When the (100) surface of VPt4 (I4/m) (9.2 Å film) is calculated with WC, the work function φ is 5.09 eV.

When TiZr2TaSe8 (C2/m) is calculated with rev-vdW-DF2, the computed energy gap is 0.00 eV.

We ran PET-MAD-S 1.6 (machine-learned potential) on substitutional K on the La site in La$_2$AuZnSi$_2$ (P$\bar{6}$m2) (site fraction 1/8) and found that its substitution energy E$_{sub}$ is 2.24 eV.

We ran rev-vdW-DF2 on substitutional Ti on the Nb site in NbRuCu (I4mm) (site fraction 1/9) (remark: doubtful: it includes the strain energy of another functional's geometry) and found that its substitution energy E$_{sub}$ is -0.77 eV.

When CaZrO$_3$ (R3c) is calculated with DFT (PBEsol), the Θ$_D$ (elastic) is 573.9 K.

When a (11$\bar{2}$0) thin film of LaScNi$_2$Si$_2$ (slab thickness of about 8 Å, surface indexed in the ordered cell) is calculated with mBEEF, the work function φ is 3.86 eV.

When Zn substituting for Al in CaMgPt2Al2 (P-3m1) (1 in 12) is calculated with r2SCAN meta-GGA, the unit-cell edge length a is 4.374 Å, the lattice constant c is 6.848 Å, the average bond length at the dopant site (7 nearest neighbors) is 2.703 Å and the volumetric strain based on volume per atom is -0.020 %.

We ran DFT (PBEsol) on substitutional Se on the Cl site in Cs$_2$AgAuCl$_2$Br$_4$ (I4/mmm) (site fraction 1/8) and found that its net magnetic moment of the simulation cell (spin only) is 0.999 μ_B and its max. atomic spin moment m$_s$ is 0.507 μ_B.

We ran HISS on the (110) facet of PtPdTe$_4$ (C2/m) (11.9 Å thin film) and found that its computed energy gap is 0.00 eV.

When BeOsSi (I4mm) is calculated with TPSS, the orientationally averaged effective hole mass (harmonic average) is 0.306 m0.

When Ge substituting for Ga (site 2 of 6) in Ga3AlP3Sb (P3m1) (1 in 18) is calculated with HSE06 hybrid DFT (remark: doubtful: it includes the strain energy of another functional's geometry), the substitution energy E$_{sub}$ is 1.40 eV.

We ran r2SCAN meta-GGA on substitutional Ca on the Ba site in Ba$_2$Mg$_{17}$ (R$\bar{3}$m) (site fraction 1/4) and found that its near-Fermi-level density of states (DOS, window half-width ≈ 0.4 eV) is 0.481 states/eV per atom.

We ran LDA+SOC on RuSnPb (Ima2) and found that its formation energy is 0.04 eV per atom.

We ran DFT (PBEsol) on LiYbW$_2$O$_8$ (P2/c) and found that its near-Fermi-level density of states (DOS, window half-width ≈ 0.4 eV) is 1.471 states/eV per atom.

We ran MACE-MPA-0 (machine-learned potential) on Sc$_3$ZnAl$_3$Ge$_2$ (P$\bar{6}$2m) and found that its lowest zone-centre optic mode frequency (negative when imaginary) is 114.5 cm⁻¹.

We ran DFT-LDA on a (100) thin film of Pd$_8$Ag (around 8 Å thick, {110} surface in the parent cubic setting, substitutional Au on the outermost Pd sites) and found that its computed energy gap is 0.00 eV.

We ran MGGAC on YCuAl (P$\bar{6}$2m) and found that its near-Fermi-level density of states (DOS, window half-width ≈ 0.4 eV) is 0.484 states/eV per atom.

We ran DFT (PBEsol) on a P substitutional on As (P_As) in rhombohedral RbK2Cu3As2 (R-3m, No. 166) (substituted fraction x = 1/8) and found that its substitution energy E$_{sub}$ is -0.15 eV.

When substitutional N on the O site in HfZr$_3$O (R$\bar{3}$m) (site fraction 1/7) is calculated with HSE06 hybrid DFT, the substitution energy E$_{sub}$ is 1.76 eV.

When the (001) facet of BaTeSe$_2$ (C2/c) (7.2 Å thin film) is calculated with HSE06 hybrid DFT (remark: doubtful: it includes the strain energy of another functional's geometry), the surface energy σ is 0.14 J/m^2.

When TiW$_7$ (P4/mmm) is calculated with PBEsol+DMFT, the largest paramagnetic-state d-shell local moment at long times is 0.048 μ_B and the largest instantaneous d-electron local moment is 1.583 μ_B.

When a (110) thin film of K$_2$NiO$_2$ (t ≈ 11 Å, outermost Ni atoms replaced with Fe) is calculated with HSE06 hybrid DFT, the computed energy gap is 2.55 eV.

When neutral Cu on the Pt site (11-fold site) in Pt$_5$CuP (P4/mmm) (supercell size: 28 atoms) is calculated with r2SCAN meta-GGA, the near-Fermi-level density of states (DOS, window half-width ≈ 0.4 eV) is 0.672 states/eV per atom.

We ran HSE06 hybrid DFT on a neutral Ca vacancy defect (13-fold site) in SrCa$_3$Zn$_2$ (P4mm) (supercell size: 24 atoms) and found that its near-Fermi-level density of states (DOS, window half-width ≈ 0.4 eV) is 0.722 states/eV per atom.